Calculated properties

TlAg6F12 (R-3, #148)
functional: r²SCAN, harmonic
lowest Γ-point optical phonon frequency (r2SCAN, negative if imaginary): 37 cm^-1
max. phonon frequency at q = 0 (r2SCAN, without NAC): 456 cm^-1
r2SCAN frequency of the softest cell-doubling mode (imaginary shown as negative): -22 cm^-1
max. imag. phonon freq. (r2SCAN, listed as negative, 0 if none): -22 cm^-1
maximum phonon frequency (r2SCAN): 456 cm^-1